non-crystalline In–Ga–Zn oxide with [In]:[Ga]:[Zn] = 1:4:1, O atom (bonded to 3 Ga; 3.90 Å from the defect) at interstitial H (charge -1; as a hydroxyl; nearest metals Ga at 2.4 Å, Ga at 2.5 Å, Ga at 2.6 Å, Ga at 3.0 Å and In at 3.1 Å) | r²SCAN (remark: such values missed their lab check; a learned potential made the glass; metals trap two of the electrons, and in HSE06 such forms are almost never as stable as charge +1) | nuclear quadrupole coupling constant C_Q of ¹⁷O 4.17 MHz | EFG asymmetry parameter η 0.68
amorphous indium-gallium oxide (1:2 In:Ga), O atom (bonded to 3 In and 1 Ga at 1.98 to 2.50 Å), quenched structure 7, no defects | r²SCAN (remark: such values missed their lab check; a learned potential made the glass) | nuclear quadrupole coupling constant C_Q of ¹⁷O 3.97 MHz | EFG asymmetry parameter η 0.57
amorphous gallium-zinc oxide (5:1 Ga:Zn), O atom (bonded to 3 Ga; 2.64 Å from the defect) (the higher in coupling of 2 such) at an O vacancy with one H 4.0 Å away (charge +1; as H on metal; the missing O was bonded to 3 Ga; the metals nearest to the vacant site are Ga at 1.7 Å, Ga at 2.1 Å, Ga at 2.4 Å, Ga at 3.0 Å and Ga at 3.4 Å) | LAK on r2SCAN geometries (remark: such values missed their lab check; a learned potential made the glass; includes a lasting rearrangement of the glass) | nuclear quadrupole coupling constant C_Q of ¹⁷O 4.78 MHz
amorphous In-Zn oxide (In:Zn = 2:1), O atom (bonded to 4 In; 3.62 Å from the defect) at interstitial H (charge +1; as a hydroxyl; nearest metals Zn at 2.4 Å, In at 2.6 Å, In at 2.8 Å, In at 2.9 Å and In at 3.0 Å) | HSE06 on r2SCAN geometries (remark: such values missed their lab check; a learned potential made the glass; the structure isn't a minimum in HSE06) | nuclear quadrupole coupling constant C_Q of ¹⁷O 4.74 MHz
amorphous indium-gallium oxide (3:1 In:Ga), O atom (bonded to 2 In and 1 Ga; 2.24 Å from the defect) at an O vacancy holding one H (charge +1; as H on metal; the missing O was bonded to 3 In and 1 Ga; nearest metals In at 2.0 Å, In at 2.1 Å, Ga at 2.1 Å, In at 2.7 Å and Ga at 3.7 Å) | r²SCAN (remark: such values missed their lab check; a learned potential made the glass) | nuclear quadrupole coupling constant C_Q of ¹⁷O 6.40 MHz | EFG asymmetry parameter η 0.20
amorphous Ga-Zn oxide (Ga:Zn = 1:1), O atom (bonded to 2 Ga and 1 Zn; 3.15 Å from the defect) at interstitial H (charge -1; as a hydroxyl; nearest metals Zn at 2.2 Å, Zn at 2.3 Å, Zn at 2.4 Å, Zn at 2.5 Å and Zn at 2.8 Å) | LAK on r2SCAN geometries (remark: such values missed their lab check; a learned potential made the glass; metals trap two of the electrons; includes a lasting rearrangement of the glass) | nuclear quadrupole coupling constant C_Q of ¹⁷O 4.94 MHz
amorphous In<sub>2</sub>O<sub>3</sub>, O atom (bonded to 4 In; 3.90 Å from the defect) at an O vacancy holding one H (charge -1; as H on metal; the missing O was bonded to 3 In; nearest metals In at 1.7 Å, In at 1.9 Å, In at 2.2 Å, In at 3.3 Å and In at 3.7 Å) | r²SCAN (remark: such values missed their lab check; a learned potential made the glass; the structure isn't a minimum in HSE06; it may ionize in a larger cell; metals trap two of the electrons, and in HSE06 such forms are almost never as stable as charge +1) | nuclear quadrupole coupling constant C_Q of ¹⁷O 2.74 MHz | EFG asymmetry parameter η 0.28
amorphous indium-zinc oxide (1:2 In:Zn), O atom (bonded to 2 In and 2 Zn; 2.48 Å from the defect) at an O vacancy holding two H (charge +2; as one H on metal and a hydroxyl; the missing O was bonded to 2 In and 2 Zn; nearest metals In at 2.1 Å, Zn at 2.1 Å, Zn at 2.4 Å, In at 2.8 Å and Zn at 3.0 Å) | r²SCAN (remark: such values missed their lab check; a learned potential made the glass) | nuclear quadrupole coupling constant C_Q of ¹⁷O 1.60 MHz | EFG asymmetry parameter η 0.73
amorphous gallium-zinc oxide (1:2 Ga:Zn), O atom (neighbours Ga at 1.87 Å (which has 4 O), Ga at 1.95 Å (4 O), Zn at 2.07 Å (4 O), Zn at 2.16 Å (4 O); 2.89 Å from the defect) at an O vacancy (charge +2; the missing O was bonded to 3 Zn; nearest metals Zn at 2.1 Å, Zn at 2.7 Å, Zn at 2.7 Å, Ga at 3.2 Å and Zn at 3.3 Å) | r²SCAN (remark: such values missed their lab check; a learned potential made the glass; includes a lasting rearrangement of the glass) | nuclear quadrupole coupling constant C_Q of ¹⁷O 2.81 MHz | EFG asymmetry parameter η 0.86
amorphous InGaZnO<sub>4</sub>, O atom (bonded to 2 In, 1 Ga and 1 Zn; 2.80 Å from the defect) at an O vacancy holding one H (charge -1; as H on metal; the missing O was bonded to 3 In; nearest metals In at 1.7 Å, In at 1.8 Å, In at 2.2 Å, Zn at 3.1 Å and In at 3.2 Å) | HSE06 on r2SCAN geometries (remark: such values missed their lab check; a learned potential made the glass; it may ionize in a larger cell; metals trap two of the electrons, and in HSE06 such forms are almost never as stable as charge +1) | nuclear quadrupole coupling constant C_Q of ¹⁷O -2.06 MHz
amorphous indium-gallium oxide (1:1 In:Ga), O atom (bonded to 2 In and 1 Ga; 3.79 Å from the defect) at interstitial H (charge +1; as a hydroxyl; nearest metals In at 2.5 Å, Ga at 2.5 Å, Ga at 2.7 Å, Ga at 3.1 Å and Ga at 3.1 Å) | LAK on r2SCAN geometries (remark: such values missed their lab check; a learned potential made the glass; includes a lasting rearrangement of the glass) | nuclear quadrupole coupling constant C_Q of ¹⁷O 4.45 MHz
amorphous In-Ga-Zn oxide (In:Ga:Zn = 3:2:1), O atom (bonded to 3 In and 1 Zn; 3.24 Å from the defect) at an O vacancy (charge +2; the missing O was bonded to 2 In, 1 Ga and 1 Zn; nearest metals In at 2.4 Å, In at 2.5 Å, Ga at 2.6 Å, Zn at 2.9 Å and Zn at 3.0 Å) | LAK on r2SCAN geometries (remark: such values missed their lab check; a learned potential made the glass) | nuclear quadrupole coupling constant C_Q of ¹⁷O -3.39 MHz
amorphous In-Zn oxide (In:Zn = 5:1), O atom (bonded to 3 In; 2.96 Å from the defect) at an O vacancy (charge 0; the missing O was bonded to 3 In; nearest metals In at 1.6 Å, In at 1.9 Å, In at 2.1 Å, In at 3.6 Å and In at 3.6 Å) | LAK on r2SCAN geometries (remark: such values missed their lab check; a learned potential made the glass) | nuclear quadrupole coupling constant C_Q of ¹⁷O 5.23 MHz
amorphous gallium-zinc oxide (2:1 Ga:Zn), O atom (bonded to 2 Ga and 1 Zn at 1.83 to 1.89 Å), quenched structure 5, no defects | r²SCAN (remark: such values missed their lab check; a learned potential made the glass) | nuclear quadrupole coupling constant C_Q of ¹⁷O 6.02 MHz | EFG asymmetry parameter η 0.30
amorphous indium-zinc oxide (1:1 In:Zn), O atom (bonded to 3 In and 1 Zn at 1.99 to 2.38 Å), quenched structure 7, no defects | HSE06 on r2SCAN geometries (remark: such values missed their lab check; a learned potential made the glass; the sign means little, as η is near 1) | nuclear quadrupole coupling constant C_Q of ¹⁷O -2.15 MHz
amorphous Ga<sub>2</sub>O<sub>3</sub>, O atom (bonded to 3 Ga at 1.81 to 2.00 Å), quenched structure 5, no defects | r²SCAN (remark: such values missed their lab check; a learned potential made the glass) | nuclear quadrupole coupling constant C_Q of ¹⁷O 5.27 MHz | EFG asymmetry parameter η 0.82
non-crystalline In–Ga–Zn oxide with [In]:[Ga]:[Zn] = 1:1:2, O atom (bonded to 1 In, 1 Ga and 2 Zn at 1.87 to 2.18 Å), quenched structure 7, no defects | r²SCAN (remark: such values missed their lab check; a learned potential made the glass) | nuclear quadrupole coupling constant C_Q of ¹⁷O -3.05 MHz | EFG asymmetry parameter η 0.57
non-crystalline In–Ga–Zn oxide with [In]:[Ga]:[Zn] = 3:1:2, O atom (neighbours Zn at 2.05 Å (which has 4 O), In at 2.08 Å (5 O), In at 2.13 Å (5 O), Zn at 2.21 Å (4 O); 2.48 Å from the defect) at an O vacancy (charge +2; the missing O was bonded to 2 In and 1 Zn; nearest metals Zn at 2.2 Å, In at 2.3 Å, In at 2.4 Å, Zn at 2.7 Å and In at 3.0 Å) | LAK on r2SCAN geometries (remark: such values missed their lab check; a learned potential made the glass; includes a lasting rearrangement of the glass) | nuclear quadrupole coupling constant C_Q of ¹⁷O -2.36 MHz | EFG asymmetry parameter η 0.56
amorphous In-Ga-Zn oxide (In:Ga:Zn = 1:2:1), O atom (bonded to 1 In and 2 Ga; 2.97 Å from the defect) at an O vacancy (charge 0; the missing O was bonded to 1 In, 1 Ga and 1 Zn; nearest metals Ga at 1.7 Å, Zn at 1.7 Å, In at 2.9 Å, Ga at 3.1 Å and Ga at 3.2 Å) | HSE06 on r2SCAN geometries (remark: such values missed their lab check; a learned potential made the glass; includes a lasting rearrangement of the glass) | nuclear quadrupole coupling constant C_Q of ¹⁷O 6.29 MHz
amorphous In-Ga oxide (In:Ga = 2:1), O atom (bonded to 4 In at 2.12 to 2.25 Å), defect-free, quenched sample 3 | HSE06 on r2SCAN geometries (remark: such values missed their lab check; a learned potential made the glass; the sign means little, as η is near 1) | nuclear quadrupole coupling constant C_Q of ¹⁷O 2.82 MHz
amorphous In-Ga-Zn oxide (In:Ga:Zn = 3:1:1), O atom (bonded to 3 In and 1 Zn; 3.38 Å from the defect) at interstitial H (charge -1; as H on metal; nearest metals Zn at 1.6 Å, In at 2.3 Å, In at 2.6 Å, Zn at 3.7 Å and Ga at 3.7 Å) | LAK on r2SCAN geometries (remark: such values missed their lab check; a learned potential made the glass; usually not the lowest form at this charge; includes a lasting rearrangement of the glass) | nuclear quadrupole coupling constant C_Q of ¹⁷O -2.15 MHz
non-crystalline In–Ga–Zn oxide with [In]:[Ga]:[Zn] = 2:3:1, O atom (bonded to 2 In and 1 Ga; 3.13 Å from the defect) at an O vacancy (charge 0; the missing O was bonded to 1 In and 2 Ga; nearest metals Ga at 1.6 Å, In at 1.7 Å, Ga at 2.8 Å, Ga at 3.2 Å and Ga at 3.6 Å) | HSE06 on r2SCAN geometries (remark: such values missed their lab check; a learned potential made the glass; includes a lasting rearrangement of the glass) | nuclear quadrupole coupling constant C_Q of ¹⁷O 5.78 MHz
non-crystalline In–Ga–Zn oxide with [In]:[Ga]:[Zn] = 4:1:1, O atom (bonded to 4 In; 3.92 Å from the defect) (the lower in coupling of 2 such) at two interstitial H from a split H2 (charge 0; as one H on metal and a hydroxyl; the metals nearest to either H are In at 1.8 Å, In at 2.6 Å, In at 2.6 Å, In at 2.6 Å and In at 2.7 Å) | HSE06 on r2SCAN geometries (remark: such values missed their lab check; a learned potential made the glass) | nuclear quadrupole coupling constant C_Q of ¹⁷O 2.69 MHz
amorphous In-Ga-Zn oxide (In:Ga:Zn = 1:3:6), O atom (bonded to 3 Ga; to 3 Ga and 1 Zn without the defect; 2.27 Å from the defect) at an O vacancy (charge +2; the missing O was bonded to 1 Ga and 3 Zn; nearest metals Zn at 2.2 Å, Ga at 2.3 Å, Zn at 2.5 Å, Zn at 2.6 Å and Ga at 3.1 Å) | LAK on r2SCAN geometries (remark: such values missed their lab check; a learned potential made the glass; includes a lasting rearrangement of the glass) | nuclear quadrupole coupling constant C_Q of ¹⁷O 5.20 MHz